compound & space group & system & theory & remark & result \\
\hline
antiperovskite Y$_{3}$AlC & - & - & MS2 & doubtful: it includes the strain energy of another functional's geometry & formation energy -0.50 eV atom⁻¹ \\
ordered Hf$_{0.5}$Ti$_{0.5}$N & No. 12 & - & r²SCAN & - & formation energy -1.98 eV atom⁻¹ \\
indium(II) telluride (InTe) & - & sheet, parallel-stacked bilayer, Te on top of Te & DFT-LDA & - & electron affinity (EA) 3.99 eV \\
HfTaZr$_{2}$Nb$_{2}$N$_{6}$ & No. 156 & (2+2) SL & GGA-PBE & - & N(E) within ~0.4 eV of E$_{F}$ 0.381 states/eV per atom \\
GaAlSe3 & Cc & - & WC & - & hole effective mass (harmonic mean over directions) 1.173 m_0 \\
AlGaAs2 & P3m1 & 4 + 4 superlattice & GFN1-xTB (tight binding) & - & atomic volume 22.8 Å^3/atom \\
Ba2TeSe & P4/nmm & 4 + 4 superlattice & CHGNet 0.3.0 (machine-learned potential) & - & atomic volume 41.3 Å^3/atom \\
Zr$_{4}$C$_{2}$SeS & No. 187 & (1+1) SL & MACE-MPA-0 (machine-learned potential) & - & atomic volume 16.1 Å^3/atom \\